DFT results

MEAM (force field) run on Cr2Mn (Cmcm), +0.8% biaxial strain in the (010) plane (remark: without LO-TO splitting) finished: highest zone-center phonon frequency = 247 cm⁻¹
PET-MAD-S 1.6 (machine-learned potential) run on KCaP (P4/nmm) (remark: without LO-TO splitting) finished: highest zone-center phonon frequency = 256 cm⁻¹
PET-OMat-S (machine-learned potential) run on Nb₂PtPd (P4/mmm) (remark: without LO-TO splitting) finished: highest zone-center phonon frequency = 233 cm⁻¹
MACE-MPA-0 (machine-learned potential) run on Ca2ZrSnN4 (P2/m) (remark: without LO-TO splitting) finished: highest zone-center phonon frequency = 565 cm⁻¹
HSEsol run on TiNbMoCu (F-43m), -0.5% biaxial strain parallel to (001) (remark: without LO-TO splitting) finished: highest zone-center phonon frequency = 246 cm⁻¹
DFT (PBEsol) run on LaRu₂GeP (I4mm), +1% biaxial strain parallel to (001) (remark: without LO-TO splitting) finished: highest zone-center phonon frequency = 356 cm⁻¹
DFT (PBEsol) run on A15 V₃Ir, uniaxially strained by -1.5% along [001] (remark: without LO-TO splitting) finished: highest zone-center phonon frequency = 344 cm⁻¹
SOGGA11 run on ZnHgSe₂ (Cm) (remark: without LO-TO splitting) finished: highest zone-center phonon frequency = 192 cm⁻¹
GAM run on KBe₄As₃ (P4/mmm) (remark: without LO-TO splitting) finished: highest zone-center phonon frequency = 552 cm⁻¹
DFT (r2SCAN) run on LaPdCuZn (R3m) (remark: without LO-TO splitting) finished: highest zone-center phonon frequency = 198 cm⁻¹
PET-MAD-S 1.6+D3(BJ) (machine-learned potential) run on Au₂Al₂Se₃S (Pm) (remark: without LO-TO splitting) finished: highest zone-center phonon frequency = 476 cm⁻¹
rVV10 run on Bi₂Sb₂SSeTe₄ (Cm) (remark: without LO-TO splitting) finished: highest zone-center phonon frequency = 195 cm⁻¹
DFT (PBEsol) run on L12 Pt₃Ga (Pm-3m) (remark: without LO-TO splitting) finished: highest zone-center phonon frequency = 198 cm⁻¹
MACE-MPA-0 (machine-learned potential) run on CaMg₂Au₂ (I4/mmm) (remark: without LO-TO splitting) finished: highest zone-center phonon frequency = 273 cm⁻¹
SevenNet-l3i5 (machine-learned potential) run on FeNiP (P-62m), +5.4% shear strain between [11-20] and [0001] (remark: without LO-TO splitting) finished: highest zone-center phonon frequency = 420 cm⁻¹
hybrid DFT (HSE06) run on NiCu₄ (I4/m), +2.4% (001) biaxial strain, out-of-plane dimension fixed (remark: without LO-TO splitting) finished: highest zone-center phonon frequency = 206 cm⁻¹